DFT results

SnBiSbSe4 in R3m | GGA-PBEsol | electronic density of states near the Fermi level (within about 0.2 eV): 0.314 states/eV per atom